With DFT-r2SCAN, we obtain for NbSiBi [P4/nmm] a formation energy of -0.22 eV per atom.
With r²SCANh, we obtain for Ag3SBr [Cm, #8] (non-spin-polarized) a formation energy of -0.29 eV per atom.
Calculations on Zn3WO6 [Pa-3, #205] with DFT-r2SCAN yield a formation energy of -1.87 eV per atom.
Calculations on Mg3W2O10 [C2/c] with r²SCAN+U yield a formation energy of -2.35 eV per atom.
Calculations on Sc27GeN25 [P4mm] with DFT-r2SCAN yield a formation energy of -2.07 eV per atom.
Calculations on WO3 [Imm2, #44] with DFT-r2SCAN yield a formation energy of -2.30 eV per atom. Experimentally, WO3 (P21/c) has a formation enthalpy of -201.45 kcal/mol (298 K, yellow form).
Calculations on ZnAl2SnP4 [I-4, #82] with r²SCAN+rVV10 yield a formation energy of -0.50 eV per atom.
With DFT-r2SCAN, we obtain for TaVN [P4/nmm, #129] a formation energy of -1.00 eV per atom.
With r²SCANh, we obtain for Ba4Zr3O9(TeO3) [R3m] a formation energy of -3.16 eV per atom.
Calculations on PbZn16Hf15O48 [R3, #146] with DFT-r2SCAN yield a formation energy of -2.76 eV per atom.
With DFT-r2SCAN, we obtain for CsPaO3 [C2/m] a formation energy of -3.25 eV per atom.
Calculations on Ag4W9S18I4 [C2] with r²SCAN+rVV10 yield a formation energy of -0.72 eV per atom.
Calculations on V5O12 [C2, #5] with r²SCAN+U yield a formation energy of -2.28 eV per atom.
With DFT-r2SCAN, we obtain for BaAlAsO [Cmcm] a formation energy of -2.01 eV per atom.
Calculations on PbMg2O4 [P4_122, #91] with DFT-HSE06 yield a formation energy of -1.92 eV per atom.
Calculations on B2SO6 [I-42m, #121] with r²SCAN+rVV10 yield a formation energy of -1.94 eV per atom.